Simulation summary

Within B3LYP-D4/C-PCM, hydrolytic Si–N scission by the acid H₃O⁺(aq) in a Si(OH)₃-NH₂ cluster representing silicon nitride (6 additional explicit water molecules, 1 M etchant, associative mechanism) (remark: this method missed its lab check; ωB97M-V's Si-N barriers are far below those from measured etch rates) is found to have an increase in Gibbs energy at 25 °C across the pair of points setting the barrier in ωB97M-V of 19.4 kJ/mol.
Within PBEsol on HSE06 geometries, an O vacancy adjacent to La on the Hf site in baddeleyite-type HfO₂ (charge -2, spin 1/2, on the O site with 3 Hf at a mean 2.08 Å, about C1 symmetry, nucleus: Hf with 6 O at 2.13 to 2.44 Å, with the most spin) (remark: hardly checked against measurements for such a metal; the orbital term is left out, and may be large; the isotropic part lacks core polarization) is found to have an A_iso(¹⁷⁷Hf) of 80.7 MHz and a ¹⁷⁷Hf dipolar HFC A_dip (A∥ = A_iso + 2A_dip) of -8.10 MHz.
Within RPBE, Ag solute diffusion along the fcc-Au Σ7 (321)/[1̄11] symmetric tilt GB (remark: the same calculation in r2SCAN missed its lab check; may depend on the cell's width) is found to have an activation energy in the easiest direction minus the bulk value of -0.19 eV and an Ea,gb(min) − Ea,bulk + ΔE_seg of -0.20 eV.
The substitutional-interstitial Ti-O pair (Ti on the Mo site) in Mo (Im3̄m) (separated by 3.53 Å, 2 host atoms adjacent to both, 6 Mo around O, 108-site supercell) was studied in r2SCAN meta-GGA, where its shortest oxygen-molybdenum distance equals 1.94 Å.
a single N₂ molecule in an interstitial position in amorphous 1:3 In-Zn oxide (site: beside a void, form at q = 0: N₂ molecule, metal bonds: Zn at 2.50 Å on the first N, none on the second N, EC − EF = 0 eV, reference: N₂(g)) was studied in HISS (remark: a learned potential made the glass; not checked against measurements; without dispersion; one site in one model), where its E_f (q = 0) equals 1.23 eV.
Within r2SCAN meta-GGA, the Si-for-C substitution in the near-interface region of SiO₂ on polar-oriented 4H-SiC (in 4H-SiC, 6.4 Å from Si-face SiO₂/4H-SiC(0001) interface 1, site coordinated by 4 Si) (remark: one site in one model; the same calculation in HSE06 missed its lab check) is found to have an effective Hubbard correlation energy U of the defect at charge +1 of 0.40 eV.
Within CCSD(T)//ωB97X-D3(BJ), the gas-phase dissociative ionization e⁻ + SiMe(OMe)2 → SiMe(OMe) + OCH3⁺ (rearranged) + 2 e⁻ (remark: not checked against measurements) is found to have a 0 K thermochemical limit for the reaction of 10.48 eV.
Within harmonic transition-state theory on r2SCAN+rVV10//rev-vdW-DF2, the reaction CNC(CH3)NCHO* + O* → CNC(CH3)NCO* + OH* on Ir(111) (remark: the same calculation in rev-vdW-DF2 missed its lab check on barriers) is found to have a log10 of the forward rate constant in s⁻¹ at 200 °C, per site at unit coverages of -10.5, a log10 of the forward rate constant in s⁻¹ at 300 °C, per site at unit coverages of -6.2, a log10 of the forward rate constant in s⁻¹ at 400 °C, per site at unit coverages of -3.1 and a log₁₀(k_−1/s⁻¹), reverse step, per site with θ = 1 for each reacting adsorbate, T = 300 °C of -6.8.
Within RPBE//r2SCAN+rVV10, the reaction Si3H8(g) + H* → SiH3* + Si2H6(g) (exchange with a surface group; the molecule's Si atom gives one of its own H atoms to the leaving group, and takes the surface's) at a surface Si atom on biaxially strained H-covered Si(001)-(2×1), ε = −1.5% (2.29 nm² surface cell) (remark: not checked against measurements; a higher saddle may lie on the way) is found to have an activation energy from the adsorbed state of 1.42 eV, a saddle-point energy relative to the separated reactants of 1.89 eV, a barrier for the back reaction of the adsorbed products of 1.67 eV and a ΔE‡_overall, largest rise from any state to a subsequent one, desorption step included of 1.89 eV.
Bis(ethylcyclopentadienyl)ruthenium adsorbed on a full inhibitor layer of bis(dimethylamino)dimethylsilane (bound by SiMe2(NMe2)2 → SiC4H12N* + C2H6N*; 1.3 per nm²), less one molecule per cell, on clean W(110) surface (1.48 nm² supercell) was studied in transition-state theory on r2SCAN+rVV10 (remark: not checked against measurements; with estimated vibrations), where its Arrhenius activation energy for molecular desorption (250 °C) equals 3.51 eV, its log10 of the pre-exponential factor for molecular desorption in s⁻¹ at 250 °C equals 18.7, its common logarithm of k_des in s⁻¹ for the molecularly adsorbed species leaving intact at 150 °C equals -23.2, its common logarithm of k_des in s⁻¹ for the molecularly adsorbed species leaving intact at 250 °C equals -15.1 and its common logarithm of k_des in s⁻¹ for the molecularly adsorbed species leaving intact at 350 °C equals -9.7.
Within r2SCAN meta-GGA, an O atom (neighbours Zn at 1.96 Å (which has 3 O), In at 2.02 Å (5 O), In at 2.18 Å (6 O); 3.08 Å from the defect) at an O vacancy holding one H (charge +1; as H on metal; the missing O was bonded to 1 In and 3 Zn; nearest metals Zn at 1.9 Å, Zn at 2.0 Å, In at 2.0 Å, Zn at 2.8 Å and Zn at 3.3 Å) in InGaZnO₄ (amorphous) (remark: not checked against measurements; a learned potential made the glass; includes a lasting rearrangement of the glass; without the cell's charged background, about 0.2 eV higher per unit of positive charge; with the core hole its sign may differ) is found to have an initial-state chemical shift of the O 1s binding energy from its mean in the defect-free film of -0.07 eV and an O 1s BE shift (initial state only, same atom, defective minus pristine) of -0.36 eV.
Within harmonic free energies on rev-vdW-DF2, Hf/N-terminated HfN(100) with an adlayer of O atoms (surface cell area 1.03 nm²) (remark: not checked against measurements; rough, and ignores reactions; a lower bound, as no denser layer was counted) is found to have an equilibrium coverage at 200 °C and 10 Pa O₂ of 6.8 per nm², an equilibrium coverage at 300 °C and 10 Pa O₂ of 6.8 per nm² and an equilibrium coverage at 400 °C and 10 Pa O₂ of 6.8 per nm².
Within RPBE ΔSCF on r2SCAN+rVV10 geometries, a surface Co atom (bonded to 9 Co, and to 2 F of the adsorbate; 0.1 Å above the adsorbate-free surface's top heavy atom) beside reacted ClF3 (split into Cl (on Co) and 3 × F (on Co)) on clean Co(0001) surface (surface coverage 1.19 nm⁻²) (remark: its lab check passed, but had no case like this; its calibration, in a metal, may not carry over; other products may be lower; about the mean of a spin-split line) is found to have an EB(Co 2p3/2) (EF = 0, calibrated to one experimental line) of 778.15 eV.
Within HSE06-D3(BJ)//r2SCAN+rVV10, the reaction AsH3(g) → AsH2* + H* (dissociative adsorption; AsH2 goes to the Ga atom and H to the N atom) at two bonded surface atoms (bare Ga and bare N) on GaN(101̄0) clean surface (1.32 nm² surface cell) (remark: r2SCAN+rVV10 missed its lab check on barriers; a higher saddle may lie on the way) is found to have an activation energy from the adsorbed state of 0.78 eV, a saddle-point energy relative to the separated reactants of -0.23 eV and an activation energy for the back reaction of 2.52 eV.
Within r2SCAN on r2SCAN+rVV10 geometries, a Cl atom (bonded to Al of the surface) of reacted SiCl4 (split into Cl3Si (on Al and O) and Cl (on Al)) on pristine α-Al₂O₃(0001) (surface coverage 0.73 nm⁻²) (remark: other products may be lower) is found to have a Bader charge on Cl in the ground state of -0.84 e, a q_Bader(Cl) with the core hole (hole charge included) of 0.03 e and an adsorbate's uptake of Bader electrons in response to core ionisation (overstates the charge transfer) of 0.13.
Within PBE0-D3(BJ)//ωB97X-D3(BJ), the gas-phase dissociative electron attachment e⁻ + ZrO(OH)2 → Zr(OH)2 + O⁻ (remark: not checked against measurements; a ground state's spin is unsure) is found to have a 0 K thermochemical limit for the reaction of 5.94 eV.